{"compound": "GdCl₃", "space_group": "No. 176", "method": "DFT-HSE06", "calculated energy band gap [eV]": 5.36}
{"compound": "NbTaN₂", "space_group": "No. 44", "method": "DFT-HSE06", "calculated energy band gap [eV]": 0.96}
{"compound": "Mg₅Se₂Te₃", "space_group": "No. 12", "method": "rSCAN", "calculated energy band gap [eV]": 1.31}
{"compound": "Pd", "space_group": "Fm-3m", "system": "(111) surface, 6.8 Å film", "method": "optB88-vdW", "calculated energy band gap [eV]": 0.00, "observed": "bulk Pd (Fm-3m): band gap 0 eV (a metal, no gap)"}
{"compound": "InAl2P3", "space_group": "P3m1", "method": "GLLB-SC", "calculated energy band gap [eV]": 2.32}
{"compound": "SnSi₂Ge₃ (112̄0) surface", "space_group": "No. 156", "system": "4.1 Å film, hydrogen-capped", "method": "DFT (LDA)", "calculated energy band gap [eV]": 2.05}
{"compound": "L12 CuAu₃", "method": "DFT-PBEsol", "calculated energy band gap [eV]": 0.00, "observed": "band gap 0 eV (ordered L1_2, metallic, no gap)"}
{"compound": "WSTe", "space_group": "R3m", "system": "sheet, 2 layers", "method": "HSEsol", "calculated energy band gap [eV]": 0.58}
{"compound": "Mo₂Se₃S", "system": "2D form", "method": "DFT (LDA)", "calculated energy band gap [eV]": 1.63}
{"compound": "SnSi3CGe3", "space_group": "Cm", "system": "(010) surface, 7.6 Å film", "method": "DFT-HSE06", "calculated energy band gap [eV]": 0.00}
{"compound": "Ag₂ReCl₆", "space_group": "No. 148", "method": "DFT (LDA)", "calculated energy band gap [eV]": 0.24}
{"compound": "TaNi3", "space_group": "Pmmn", "system": "(100) surface, 4.3 Å film", "method": "DFT-PBEsol", "calculated energy band gap [eV]": 0.00}